DFT results

In2Pd3Ni (No. 164) was studied in HISS, where its electronic DOS in a window of about ±0.2 eV centered on the Fermi energy equals 0.306 states/eV per atom. MoRhCu2 (P4/mmm) (on the lattice of TiRhCu2) was studied in DFT (PBEsol), where its computed band gap E_g equals 0.00 eV. Ba2CoZnN (P4/mmm) was studied in DFT (LDA), where its electronic DOS in a window of about ±0.2 eV centered on the Fermi energy equals 0.510 states/eV per atom. ordered W0.5Mo0.5N (No. 156) was studied in DFT (PBEsol), where its product of resistivity and electron mean free path, averaged over directions equals 9.088 10⁻¹⁶ Ω m², its ρλ figure of merit for basal-plane transport equals 10.78 10⁻¹⁶ Ω m², its ρ_0λ along c equals 6.919 10⁻¹⁶ Ω m², its Voigt-Reuss-Hill Poisson ratio ν_VRH equals 0.382, its longitudinal sound speed in the polycrystalline material equals 6.040 km s⁻¹ and its S-wave velocity of the polycrystalline material equals 2.642 km s⁻¹.